Calculated properties

1. tetragonal MnZn (P4/mmm), ↑↑↓: r2SCAN electronic DOS in a window of about ±0.4 eV centered on the Fermi energy 0.679 states/eV per atom, spin polarisation near the Fermi level -33.59 %, largest on-site spin moment 3.836 μB; vs experimental value: Mn0.50Zn0.50 (alloy, β1, CsCl type, Pm-3m): ordered moment 3.4 μB (for Mn, canted, total Mn moment, neutron diffraction)